Relaxed structures from a DFT study of Sr on Mg's site in MgZn3Se4 (P-43m)

They can include metastable forms and reference structures, such as a clean host or a free molecule. Learned potentials proposed many of the starting structures, and made any amorphous part.

A periodic cell (Mg5Se24SrZn18, charge -2), relaxed in HSE06:
48
Lattice="-5.7376 -5.7376 5.7376 -5.7376 5.7376 5.7376 -5.7376 0 -11.4751" pbc="T T T"
Zn -8.352 -0.016 -8.681
Se -9.743 -1.364 -7.322
Se -7.104 1.456 -7.206
Mg -5.724 -0.102 -5.761
Zn -8.654 -2.825 -5.685
Zn -8.656 2.708 -5.738
Se -10.085 1.263 -4.358
Se -10.114 -4.292 -4.34
Se -7.137 -1.54 -4.222
Se -12.913 4.009 -4.234
Se -13.096 -1.286 -3.936
Zn -11.481 -2.833 -2.911
Zn -8.591 -0.047 -2.949
Zn -11.429 2.678 -2.856
Zn -5.805 2.87 -2.917
Zn -14.494 0.049 -2.561
Se -7.259 -4.318 -1.474
Se -4.099 -1.537 -1.493
Se -10.024 -1.425 -1.51
Se -7.176 1.364 -1.549
Se -9.994 4.161 -1.488
Se -12.953 1.47 -1.316
Sr -0.725 0.134 -0.586
Zn -8.674 -2.867 -0.08
Mg -5.638 -0.097 -0.137
Mg -11.525 -0.094 0.039
Zn -8.582 2.701 -0.041
Se -10.135 -4.202 1.344
Se -7.243 -1.421 1.319
Se -4.162 1.337 1.382
Se -7.214 3.991 1.44
Se -13.069 -1.513 1.45
Se -10.044 1.377 1.465
Zn -8.065 -5.052 2.644
Zn -5.75 -2.775 2.708
Zn -14.464 0.025 2.811
Zn -5.713 2.652 2.811
Zn -8.606 -0.064 2.873
Zn -11.387 2.823 2.965
Se -10.171 -1.394 4.249
Se -7.181 1.307 4.302
Se -4.34 4.062 4.299
Se -6.699 -2.783 4.871
Mg -5.838 -0.412 5.658
Mg -11.656 -0.071 5.843
Zn -8.657 2.7 5.769
Zn -8.817 -2.575 5.924
Se -10.093 1.358 7.276

A periodic cell (Mg5Se24SrZn18, charge -3, net moment 1 μB), relaxed in HSE06 with forces of up to 0.11 eV/Å left:
48
Lattice="-5.7376 -5.7376 5.7376 -5.7376 5.7376 5.7376 -5.7376 0 -11.4751" pbc="T T T"
Zn -8.332 0.003 -8.639
Se -9.615 -1.307 -7.184
Se -7.072 1.54 -7.211
Mg -5.77 -0.072 -5.76
Zn -8.668 2.763 -5.76
Zn -8.566 -2.793 -5.653
Se -10.076 -4.256 -4.348
Se -10.067 1.317 -4.346
Se -12.836 4.114 -4.268
Se -7.085 -1.52 -4.155
Se -13.04 -1.3 -4.02
Zn -2.552 0.315 -3.042
Zn -11.446 -2.784 -2.937
Zn -8.572 -0.008 -2.939
Zn -11.435 2.718 -2.86
Zn -5.78 2.891 -2.862
Zn -14.447 0.072 -2.665
Se -7.309 -4.344 -1.475
Se -4.125 -1.562 -1.496
Se -10.019 -1.401 -1.517
Se -7.158 1.378 -1.5
Se -10.012 4.189 -1.465
Se -12.926 1.469 -1.333
Zn -8.7 -2.869 -0.068
Mg -5.62 -0.123 -0.086
Mg -11.518 -0.087 0.035
Zn -8.617 2.698 -0.026
Se -7.289 -1.419 1.298
Se -10.144 -4.228 1.384
Se -4.123 1.355 1.373
Se -7.207 3.985 1.427
Se -13.049 -1.51 1.457
Se -10.064 1.375 1.48
Zn -6.655 -3.625 2.391
Zn -14.47 0.014 2.8
Zn -5.677 2.662 2.813
Zn -8.608 -0.088 2.891
Zn -11.415 2.77 3.021
Se -10.217 -1.334 4.311
Se -7.159 1.338 4.282
Se -4.333 4.14 4.27
Se -6.667 -2.661 4.633
Sr -6.375 -5.438 5.177
Mg -5.782 -0.368 5.604
Zn -8.725 -2.637 5.8
Zn -8.586 2.743 5.786
Mg -11.671 0.073 5.973
Se -10.013 1.468 7.291

A periodic cell (Mg5Se24SrZn18, charge -1, net moment 1 μB), relaxed in HSE06:
48
Lattice="-5.7376 -5.7376 5.7376 -5.7376 5.7376 5.7376 -5.7376 0 -11.4751" pbc="T T T"
Se -7.176 1.433 -7.25
Se -10.02 -1.463 -7.189
Mg -5.711 0.005 -5.804
Sr -11.519 -5.63 -5.682
Zn -8.544 -2.798 -5.729
Zn -8.539 2.809 -5.738
Se -7.13 -1.406 -4.27
Se -9.98 1.421 -4.276
Se -9.774 -4.066 -4.055
Zn -2.949 0.009 -2.965
Zn -5.731 -2.856 -2.867
Zn -14.325 -0.027 -2.87
Zn -8.586 -0.007 -2.872
Zn -11.468 -2.813 -2.825
Zn -11.454 2.747 -2.829
Se -4.249 -1.478 -1.482
Se -7.197 1.477 -1.485
Se -9.997 4.241 -1.489
Se -7.151 -4.21 -1.385
Se -10.009 -1.391 -1.423
Se -12.961 1.425 -1.4
Mg -5.714 0.016 -0.063
Zn -8.608 -2.812 0.005
Zn -8.615 2.854 -0.016
Mg -11.5 0.001 0.067
Se -10.058 -4.226 1.399
Se -7.203 -1.385 1.417
Se -4.252 1.432 1.408
Se -12.958 -1.46 1.507
Se -10.017 1.479 1.474
Se -7.247 4.257 1.455
Zn -5.743 -2.793 2.812
Zn -2.852 -0.045 2.83
Zn -5.748 2.801 2.797
Zn -11.476 -2.85 2.864
Zn -8.625 -0.005 2.862
Zn -14.256 0.026 2.965
Se -7.41 -4.08 4.031
Se -7.209 1.42 4.243
Se -4.167 4.094 4.152
Se -10.057 -1.418 4.275
Zn -8.641 -2.824 5.725
Mg -5.742 0.005 5.74
Zn -8.651 2.755 5.712
Mg -11.504 -0.004 5.789
Se -7.186 -1.468 7.179
Se -10.055 1.432 7.246
Se -7.331 3.994 7.328

A periodic cell (Mg5Se24SrZn18, charge +3, net moment 1 μB), relaxed in HSE06 with forces of up to 0.19 eV/Å left:
48
Lattice="-5.7376 -5.7376 5.7376 -5.7376 5.7376 5.7376 -5.7376 0 -11.4751" pbc="T T T"
Se -7.271 -1.413 -9.903
Se -7.295 1.473 -7.175
Zn -8.491 -2.816 -5.928
Mg -11.444 0.036 -5.689
Mg -5.781 -0.021 -5.738
Zn -8.337 2.785 -5.414
Se -7.26 -1.503 -4.282
Se -9.995 1.528 -4.247
Zn -5.726 -2.847 -2.891
Zn -8.59 0.036 -2.896
Zn -3.027 0.223 -2.867
Zn -14.144 0.347 -2.928
Zn -11.368 3.045 -2.917
Zn -5.637 2.813 -2.715
Zn -11.848 -2.513 -2.521
Se -7.226 -4.211 -1.505
Se -9.964 -1.482 -1.519
Se -4.205 -1.48 -1.478
Se -12.674 1.597 -1.487
Se -9.955 4.375 -1.475
Se -7.21 1.46 -1.437
Se -15.053 -0.851 -0.842
Mg -5.732 -0.075 -0.06
Zn -8.651 2.89 -0.056
Zn -8.607 -2.86 0.014
Mg -11.317 0.034 0.01
Se -15.435 0.772 0.765
Se -10.085 -4.221 1.405
Se -7.247 -1.42 1.463
Se -4.294 1.425 1.453
Se -9.954 1.527 1.498
Se -7.271 4.334 1.492
Se -12.654 -1.472 1.579
Zn -6.313 2.265 2.298
Zn -5.88 -2.803 2.927
Zn -14.158 -0.117 2.899
Zn -8.68 -0.032 2.886
Zn -2.986 -0.026 2.938
Se -7.281 -4.173 4.336
Se -4.347 -1.487 4.322
Se -10.017 -1.424 4.349
Se -7.287 1.482 4.373
Sr -6.493 4.534 4.54
Mg -11.529 0.034 5.716
Zn -8.671 -2.82 5.784
Zn -8.803 2.876 5.986
Se -7.29 -1.375 7.234
Se -10.162 1.453 7.331

A periodic cell (Mg5Se24SrZn18, charge +2), relaxed in DD-RSH-CAM with forces of up to 0.11 eV/Å left:
48
Lattice="-5.7376 -5.7376 5.7376 -5.7376 5.7376 5.7376 -5.7376 0 -11.4751" pbc="T T T"
Se -7.275 1.459 -7.177
Se -10.062 -1.516 -7.091
Zn -8.507 -2.964 -5.82
Mg -5.78 -0.047 -5.768
Mg -11.416 0.039 -5.684
Zn -8.311 2.863 -5.449
Se -7.234 -1.495 -4.289
Se -9.965 1.548 -4.28
Zn -5.719 -2.838 -2.881
Zn -8.582 0.039 -2.911
Zn -3.049 0.223 -2.88
Zn -11.339 3.069 -2.928
Zn -14.123 0.325 -2.848
Zn -5.626 2.812 -2.7
Zn -11.816 -2.549 -2.556
Se -7.207 -4.216 -1.492
Se -9.962 -1.469 -1.516
Se -4.202 -1.481 -1.455
Se -12.624 1.618 -1.477
Se -9.915 4.43 -1.507
Se -7.199 1.451 -1.412
Se -15.091 -0.849 -0.831
Mg -5.728 -0.082 -0.052
Zn -8.661 2.922 -0.068
Zn -8.6 -2.858 0.011
Mg -11.341 0.026 0.006
Se -15.568 0.809 0.803
Se -10.115 -4.23 1.377
Se -7.23 -1.41 1.476
Se -4.296 1.402 1.461
Se -9.954 1.521 1.483
Se -7.263 4.343 1.511
Se -12.618 -1.453 1.603
Se -1.568 -1.443 1.569
Zn -6.311 2.269 2.311
Zn -14.183 -0.003 2.756
Zn -8.677 -0.019 2.908
Zn -5.852 -2.805 2.956
Zn -2.988 -0.055 2.971
Se -7.324 -4.177 4.31
Se -10.017 -1.411 4.386
Se -7.262 1.488 4.4
Sr -6.481 4.588 4.593
Mg -11.543 0.035 5.728
Zn -8.655 -2.82 5.814
Zn -8.816 2.847 6.019
Se -7.262 -1.357 7.227
Se -10.169 1.4 7.359

A periodic cell (Mg5Se24SrZn18, charge +1, net moment 1 μB), relaxed in DD-RSH-CAM:
48
Lattice="-5.7376 -5.7376 5.7376 -5.7376 5.7376 5.7376 -5.7376 0 -11.4751" pbc="T T T"
Zn -8.578 -0.036 -8.556
Se -9.824 4.063 -7.338
Se -10.008 -1.472 -7.153
Se -7.132 1.411 -7.188
Zn -8.554 -2.855 -5.683
Mg -11.456 0.022 -5.732
Mg -5.703 -0.043 -5.731
Zn -8.532 2.781 -5.701
Se -12.883 -1.493 -4.315
Se -10.006 1.452 -4.255
Se -9.937 -4.216 -4.195
Se -7.166 -1.436 -4.238
Se -12.995 4.158 -4.174
Zn -3.005 -0.135 -2.972
Zn -14.252 -0.037 -2.872
Zn -8.612 -0.002 -2.857
Zn -11.448 -2.868 -2.829
Zn -11.449 2.827 -2.812
Zn -5.786 2.895 -2.839
Se -7.201 1.457 -1.451
Se -7.218 -4.26 -1.437
Se -4.268 -1.517 -1.424
Se -10.032 -1.424 -1.437
Se -12.937 1.442 -1.422
Se -9.984 4.257 -1.438
Zn -8.618 -2.833 -0.035
Mg -11.489 -0.001 0.045
Mg -5.73 -0.002 -0.05
Zn -8.607 2.841 0.013
Se -7.232 -1.396 1.433
Se -4.241 1.378 1.432
Se -10.033 -4.218 1.463
Se -12.95 -1.468 1.475
Se -10.023 1.468 1.476
Se -7.183 4.231 1.498
Zn -5.648 -2.723 2.763
Zn -5.709 2.763 2.845
Zn -14.338 -0.01 2.896
Zn -8.633 0.038 2.892
Zn -11.491 2.848 2.882
Se -7.622 -3.888 3.878
Se -10.112 -1.37 4.289
Se -7.201 1.45 4.294
Sr -5.897 -5.616 5.421
Zn -8.769 -2.719 5.826
Mg -11.553 0.037 5.789
Zn -8.617 2.798 5.8
Se -10.035 1.403 7.264

A periodic cell (Mg5Se24SrZn18), relaxed in DD-RSH-CAM:
48
Lattice="-5.7376 -5.7376 5.7376 -5.7376 5.7376 5.7376 -5.7376 0 -11.4751" pbc="T T T"
Se -10.046 -1.475 -7.161
Se -7.162 1.419 -7.241
Mg -5.707 -0.004 -5.781
Zn -8.551 2.8 -5.751
Zn -8.538 -2.806 -5.723
Se -7.138 -1.404 -4.269
Se -10.008 1.455 -4.28
Se -9.813 -4.085 -4.076
Se -13.095 4.073 -4.109
Zn -5.732 -2.86 -2.861
Zn -14.294 -0.025 -2.907
Zn -8.597 0.008 -2.874
Zn -2.931 0.003 -2.947
Zn -11.46 -2.797 -2.811
Zn -11.473 2.786 -2.808
Se -4.252 -1.468 -1.469
Se -7.191 1.478 -1.481
Se -9.999 4.253 -1.472
Se -7.16 -4.247 -1.408
Se -10.012 -1.387 -1.417
Se -12.952 1.41 -1.406
Mg -5.726 0.008 -0.067
Zn -8.604 -2.833 -0.004
Zn -8.605 2.851 -0.005
Mg -11.482 0.005 0.065
Se -10.048 -4.246 1.401
Se -7.197 -1.388 1.41
Se -4.254 1.414 1.402
Se -12.959 -1.47 1.464
Se -10.017 1.478 1.474
Se -7.212 4.25 1.465
Zn -5.746 -2.798 2.802
Zn -5.733 2.792 2.803
Zn -11.476 -2.861 2.853
Zn -14.279 0.004 2.939
Zn -8.611 0.009 2.866
Zn -2.918 -0.027 2.902
Se -7.392 -4.087 4.067
Se -4.124 4.087 4.112
Se -10.07 -1.404 4.262
Se -7.199 1.456 4.271
Sr -5.746 -5.698 5.745
Zn -8.668 -2.806 5.712
Mg -5.737 0.019 5.735
Zn -8.661 2.797 5.74
Mg -11.505 -0.007 5.774
Se -7.165 -1.475 7.156
Se -10.049 1.417 7.231

A periodic cell (Mg5Se24SrZn18, charge +1, net moment 1 μB), relaxed in DD-RSH-CAM with forces of up to 0.21 eV/Å left:
48
Lattice="-5.7376 -5.7376 5.7376 -5.7376 5.7376 5.7376 -5.7376 0 -11.4751" pbc="T T T"
Se -7.191 1.401 -7.256
Zn -8.47 -2.747 -5.817
Mg -5.706 0.01 -5.785
Zn -8.603 2.799 -5.788
Sr -11.322 -5.559 -5.557
Se -7.139 -1.401 -4.258
Se -10.023 1.446 -4.3
Se -9.598 -3.89 -3.862
Zn -8.6 0.039 -2.883
Zn -2.911 -0.022 -2.929
Zn -11.505 2.779 -2.862
Zn -5.738 2.854 -2.887
Zn -11.554 -2.731 -2.747
Se -4.268 -1.473 -1.472
Se -7.198 1.472 -1.478
Se -10.042 4.227 -1.481
Se -7.191 -4.22 -1.444
Se -9.994 -1.387 -1.418
Se -12.974 1.387 -1.448
Mg -5.737 -0.003 -0.057
Zn -8.619 -2.837 0.033
Zn -8.615 2.839 -0.008
Mg -11.498 0.011 0.05
Se -10.04 -4.271 1.417
Se -12.96 -1.502 1.427
Se -7.2 -1.411 1.422
Se -4.279 1.42 1.412
Se -7.227 4.248 1.441
Se -10.021 1.455 1.457
Zn -5.772 -2.854 2.8
Zn -5.765 2.803 2.805
Zn -8.616 -0.005 2.862
Zn -2.941 -0.05 2.856
Zn -11.438 2.876 2.858
Zn -14.233 -0.126 2.982
Se -7.329 -4.186 4.133
Se -4.208 4.14 4.15
Se -10.07 -1.429 4.246
Se -4.327 -1.499 4.296
Se -7.208 1.44 4.259
Zn -8.68 -2.855 5.682
Mg -11.515 -0.03 5.746
Mg -5.751 0.008 5.721
Zn -8.654 2.798 5.709
Se -7.19 -1.495 7.136
Se -10.062 1.419 7.19
Se -7.328 4.114 7.291
Zn -8.616 -0.048 8.541

A periodic cell (Mg5Se24SrZn18, charge -2), relaxed in DD-RSH-CAM:
48
Lattice="-5.7376 -5.7376 5.7376 -5.7376 5.7376 5.7376 -5.7376 0 -11.4751" pbc="T T T"
Zn -8.349 -0.011 -8.684
Se -9.75 -1.359 -7.326
Se -7.095 1.452 -7.198
Mg -5.728 -0.11 -5.764
Zn -8.661 -2.822 -5.684
Zn -8.661 2.705 -5.74
Se -10.095 1.248 -4.37
Se -10.119 -4.305 -4.345
Se -7.129 -1.539 -4.225
Se -12.91 4.01 -4.238
Se -13.094 -1.269 -3.93
Zn -11.482 -2.832 -2.917
Zn -8.592 -0.046 -2.949
Zn -11.426 2.672 -2.858
Zn -5.804 2.868 -2.915
Zn -14.499 0.064 -2.55
Se -7.249 -4.321 -1.469
Se -4.079 -1.509 -1.504
Se -10.031 -1.421 -1.502
Se -7.17 1.358 -1.542
Se -9.998 4.165 -1.483
Se -12.943 1.472 -1.303
Sr -0.723 0.136 -0.575
Zn -8.674 -2.871 -0.076
Mg -5.63 -0.097 -0.146
Mg -11.526 -0.096 0.04
Zn -8.587 2.699 -0.037
Se -10.146 -4.219 1.338
Se -7.232 -1.412 1.306
Se -13.064 -1.51 1.443
Se -4.165 1.328 1.37
Se -7.216 4 1.444
Se -10.05 1.367 1.464
Zn -8.071 -5.051 2.636
Zn -5.753 -2.779 2.706
Zn -14.46 0.024 2.814
Zn -5.712 2.644 2.809
Zn -8.601 -0.068 2.875
Zn -11.376 2.829 2.969
Se -10.183 -1.384 4.254
Se -7.171 1.298 4.31
Se -4.351 4.068 4.302
Se -6.703 -2.784 4.879
Mg -5.842 -0.424 5.657
Mg -11.662 -0.071 5.846
Zn -8.654 2.699 5.762
Zn -8.824 -2.558 5.935
Se -10.096 1.35 7.262

A periodic cell (Mg5Se24SrZn18, charge -3, net moment 1 μB), relaxed in DD-RSH-CAM with forces of up to 0.14 eV/Å left:
48
Lattice="-5.7376 -5.7376 5.7376 -5.7376 5.7376 5.7376 -5.7376 0 -11.4751" pbc="T T T"
Zn -8.331 0.009 -8.643
Se -9.619 -1.303 -7.19
Se -7.063 1.538 -7.206
Mg -5.774 -0.076 -5.761
Zn -8.671 2.758 -5.761
Zn -8.573 -2.794 -5.653
Se -10.081 -4.267 -4.352
Se -10.078 1.306 -4.355
Se -12.834 4.115 -4.27
Se -7.079 -1.52 -4.159
Se -13.042 -1.287 -4.018
Zn -2.569 0.307 -3.049
Zn -11.445 -2.783 -2.943
Zn -8.573 -0.008 -2.94
Zn -11.433 2.714 -2.859
Zn -5.779 2.891 -2.858
Zn -14.451 0.083 -2.657
Se -7.305 -4.351 -1.473
Se -4.122 -1.551 -1.499
Se -10.021 -1.398 -1.507
Se -7.151 1.37 -1.496
Se -10.017 4.193 -1.458
Se -12.918 1.469 -1.322
Zn -8.694 -2.872 -0.06
Mg -5.612 -0.118 -0.091
Mg -11.518 -0.088 0.036
Zn -8.621 2.692 -0.027
Se -7.273 -1.402 1.291
Se -10.16 -4.237 1.377
Se -13.043 -1.51 1.45
Se -4.122 1.349 1.362
Se -7.207 3.983 1.428
Se -10.067 1.364 1.48
Zn -6.65 -3.611 2.387
Zn -14.469 0.01 2.799
Zn -5.675 2.653 2.812
Zn -8.601 -0.089 2.897
Zn -11.411 2.767 3.021
Se -10.227 -1.321 4.317
Se -7.151 1.333 4.295
Se -4.34 4.143 4.272
Se -6.66 -2.657 4.636
Sr -6.368 -5.428 5.187
Mg -5.783 -0.375 5.603
Zn -8.728 -2.627 5.799
Zn -8.587 2.744 5.784
Mg -11.677 0.068 5.972
Se -10.022 1.466 7.285

A periodic cell (Mg5Se24SrZn18, charge -1, net moment 1 μB), relaxed in DD-RSH-CAM:
48
Lattice="-5.7376 -5.7376 5.7376 -5.7376 5.7376 5.7376 -5.7376 0 -11.4751" pbc="T T T"
Sr -5.932 0.042 -11.266
Se -9.906 -1.332 -7.295
Se -7.161 1.506 -7.126
Zn -8.567 -2.749 -5.807
Mg -5.704 0.01 -5.772
Zn -8.602 2.853 -5.7
Se -7.113 -1.43 -4.282
Se -9.979 1.383 -4.279
Se -9.8 -4.048 -4.127
Se -13.113 3.803 -4.095
Zn -5.707 -2.852 -2.858
Zn -14.326 -0.03 -2.872
Zn -8.568 -0.036 -2.88
Zn -2.921 0.052 -2.91
Zn -11.494 -2.841 -2.832
Zn -11.45 2.656 -2.797
Se -7.209 1.477 -1.485
Se -10.033 4.256 -1.509
Se -7.154 -4.237 -1.408
Se -4.228 -1.47 -1.438
Se -10.012 -1.408 -1.43
Se -12.959 1.361 -1.349
Mg -5.737 0.017 -0.063
Zn -8.604 -2.834 -0.004
Zn -8.631 2.867 -0.024
Mg -11.478 -0.039 0.085
Se -10.048 -4.232 1.424
Se -7.178 -1.419 1.399
Se -4.382 1.511 1.397
Se -12.974 -1.451 1.518
Se -10.014 1.471 1.463
Se -7.278 4.279 1.464
Zn -2.59 0.214 2.557
Zn -5.653 -2.745 2.836
Zn -8.607 -0.032 2.83
Zn -5.797 2.858 2.849
Zn -11.478 -2.849 2.876
Zn -14.301 0.057 2.926
Se -7.329 -4.058 4.056
Se -7.209 1.394 4.238
Se -4.221 4.168 4.204
Se -10.037 -1.428 4.271
Mg -5.697 -0.029 5.686
Zn -8.683 2.666 5.718
Zn -8.623 -2.864 5.76
Mg -11.529 -0.052 5.755
Se -7.167 -1.444 7.167
Se -10.11 1.36 7.238

A periodic cell (Mg5Se24SrZn18, charge +3, net moment 1 μB), relaxed in DD-RSH-CAM with forces of up to 0.22 eV/Å left:
48
Lattice="-5.7376 -5.7376 5.7376 -5.7376 5.7376 5.7376 -5.7376 0 -11.4751" pbc="T T T"
Se -7.266 -1.413 -9.916
Se -7.285 1.463 -7.175
Zn -8.49 -2.807 -5.931
Mg -11.44 0.038 -5.689
Mg -5.786 -0.018 -5.735
Zn -8.333 2.781 -5.413
Se -7.25 -1.493 -4.285
Se -9.999 1.521 -4.252
Zn -5.717 -2.844 -2.891
Zn -8.587 0.038 -2.891
Zn -3.029 0.233 -2.875
Zn -14.137 0.348 -2.933
Zn -11.371 3.043 -2.917
Zn -5.639 2.822 -2.715
Zn -11.836 -2.521 -2.53
Se -7.212 -4.213 -1.492
Se -9.965 -1.473 -1.511
Se -4.2 -1.474 -1.475
Se -12.667 1.587 -1.473
Se -9.969 4.39 -1.467
Se -7.201 1.46 -1.424
Se -15.073 -0.857 -0.845
Mg -5.725 -0.08 -0.069
Zn -8.655 2.904 -0.057
Zn -8.602 -2.853 0.017
Mg -11.311 0.035 0.011
Se -15.464 0.757 0.745
Se -10.099 -4.218 1.393
Se -4.306 1.414 1.443
Se -7.236 -1.402 1.461
Se -9.952 1.52 1.492
Se -7.263 4.345 1.49
Se -12.652 -1.452 1.57
Zn -6.344 2.239 2.273
Zn -5.884 -2.803 2.931
Zn -14.157 -0.113 2.912
Zn -8.683 -0.033 2.902
Zn -2.984 -0.028 2.932
Se -7.272 -4.188 4.348
Se -4.355 -1.477 4.328
Se -10.023 -1.419 4.366
Se -7.277 1.478 4.388
Sr -6.502 4.52 4.53
Mg -11.53 0.033 5.718
Zn -8.667 -2.826 5.792
Zn -8.808 2.868 5.994
Se -7.275 -1.37 7.223
Se -10.176 1.439 7.332

A periodic cell (Mg5Se24SrZn18, charge +1, net moment 1 μB), relaxed in HSE06 with forces of up to 0.12 eV/Å left:
48
Lattice="-5.7376 -5.7376 5.7376 -5.7376 5.7376 5.7376 -5.7376 0 -11.4751" pbc="T T T"
Se -9.639 3.889 -7.564
Se -10.043 -1.457 -7.156
Se -7.166 1.425 -7.23
Zn -8.594 -2.799 -5.684
Mg -11.479 0.042 -5.727
Mg -5.717 -0.005 -5.719
Zn -8.49 2.756 -5.642
Se -12.926 -1.49 -4.28
Se -7.192 -1.415 -4.237
Se -10.028 1.487 -4.243
Se -9.908 -4.151 -4.135
Se -13.059 4.142 -4.14
Zn -2.944 0.032 -2.898
Zn -14.249 0.097 -2.939
Zn -11.449 -2.825 -2.809
Zn -5.752 -2.849 -2.849
Zn -8.611 0.022 -2.84
Zn -11.493 2.851 -2.784
Se -4.269 -1.456 -1.457
Se -7.215 1.506 -1.465
Se -10.008 4.279 -1.45
Se -7.199 -4.232 -1.42
Se -10.018 -1.408 -1.427
Se -12.965 1.461 -1.391
Zn -8.617 -2.83 0.012
Mg -5.766 0.007 -0.047
Zn -8.621 2.873 0.012
Mg -11.478 0.01 0.056
Se -10.045 -4.222 1.447
Se -4.245 1.423 1.42
Se -12.965 -1.444 1.497
Se -7.225 -1.4 1.45
Se -10.023 1.501 1.493
Se -7.229 4.286 1.49
Zn -5.771 -2.781 2.85
Zn -5.819 2.754 2.753
Zn -11.481 -2.846 2.885
Zn -14.325 0.031 2.943
Zn -8.627 0.025 2.875
Zn -2.907 -0.023 2.906
Se -7.357 -4.115 4.144
Se -10.055 -1.405 4.275
Se -7.222 1.488 4.296
Zn -8.67 -2.81 5.719
Mg -11.513 0.011 5.763
Zn -8.677 2.851 5.769
Se -10.065 1.456 7.25
Sr -11.311 -0.148 11.289

A periodic cell (Mg5Se24SrZn18, charge +1, net moment 1 μB), relaxed in DD-RSH-CAM with forces of up to 0.11 eV/Å left:
48
Lattice="-5.7376 -5.7376 5.7376 -5.7376 5.7376 5.7376 -5.7376 0 -11.4751" pbc="T T T"
Se -9.618 3.864 -7.581
Se -10.049 -1.45 -7.151
Se -7.168 1.427 -7.23
Zn -8.6 -2.795 -5.679
Mg -11.475 0.039 -5.731
Mg -5.723 0 -5.722
Zn -8.478 2.742 -5.617
Se -12.913 -1.482 -4.293
Se -9.925 -4.168 -4.153
Se -7.188 -1.404 -4.244
Se -10.045 1.483 -4.243
Se -13.048 4.15 -4.15
Zn -14.227 0.107 -2.958
Zn -2.949 0.042 -2.897
Zn -11.447 -2.821 -2.815
Zn -5.754 -2.847 -2.85
Zn -8.614 0.025 -2.837
Zn -11.499 2.853 -2.774
Se -4.276 -1.447 -1.45
Se -7.209 1.503 -1.457
Se -7.191 -4.237 -1.411
Se -10.026 -1.403 -1.42
Se -12.966 1.453 -1.375
Se -10.017 4.289 -1.442
Zn -8.615 -2.826 0.015
Mg -5.766 0.01 -0.049
Zn -8.621 2.878 0.015
Mg -11.478 0.009 0.055
Se -10.057 -4.225 1.437
Se -7.216 -1.387 1.446
Se -4.248 1.418 1.413
Se -12.962 -1.43 1.495
Se -10.031 1.495 1.486
Se -7.222 4.3 1.489
Zn -5.836 2.736 2.738
Zn -11.481 -2.841 2.887
Zn -5.776 -2.778 2.854
Zn -14.329 0.039 2.947
Zn -8.627 0.03 2.88
Zn -2.909 -0.027 2.904
Se -7.337 -4.135 4.161
Se -10.059 -1.397 4.285
Se -7.218 1.488 4.313
Zn -8.664 -2.81 5.716
Mg -11.513 0.011 5.762
Zn -8.687 2.852 5.775
Se -10.078 1.446 7.252
Sr -11.296 -0.18 11.276
